Simulation summary

Calculations on XeF3 → XeF2 + F (gas phase) with r²SCAN-D4//ωB97X-D3(BJ) (remark: not checked against measurements) yield a bond dissociation energy at 0 K of 0.50 eV.
Calculations on the gas-phase dissociation CH3CF3 → CF3CH2 + H (parent molecule: 1,1,1-trifluoroethane) with r²SCAN-D4//ωB97X-D3(BJ) (remark: not checked against measurements) yield a bond dissociation energy at 0 K of 4.27 eV.
With CCSD(T)//ωB97X-D3(BJ), we obtain for the gas-phase dissociation Co(CO)(NO)(PH3) → Co(NO)(PH3) + CO (remark: not checked against measurements; some of this molecule's thresholds have a large triples correction) a bond dissociation energy at 0 K of 1.81 eV.
Calculations on PCl2Br → PCl2 + Br (gas phase) with CCSD(T)//ωB97X-D3(BJ) (remark: not checked against measurements) yield a bond dissociation energy at 0 K of 2.56 eV.